Simulation summary

Q: What does DD-PBE0 on HSE06 geometries give for the Si–C complex (Si<sub>Al</sub>–C<sub>Al</sub>) in α-aluminum(III) oxide (charge -1, spin 1/2, about C1 symmetry, nucleus: Al with 6 O at 1.81 to 2.07 Å, 2.82 Å from the atom with the most spin) (remark: the isotropic part lacks core polarization)?
A: The isotropic ²⁷Al HFCC is 18.2 MHz and the ²⁷Al dipolar hyperfine coupling b (A<sub>∥</sub> = a<sub>iso</sub> + 2b) is 1.63 MHz.

Q: What does DD-PBE0 on HSE06 geometries give for a Mn-on-Al substitution in wurtzite aluminium nitride (charge +1, spin 3/2, about Cs symmetry, nucleus: Al with 4 N at 1.87 to 1.89 Å, 3.16 Å from the atom with the most spin, mean of 2 alike) (remark: the isotropic part lacks core polarization)?
A: The isotropic ²⁷Al HFCC is 6.34 MHz and the ²⁷Al dipolar hyperfine coupling b (A<sub>∥</sub> = a<sub>iso</sub> + 2b) is 0.83 MHz.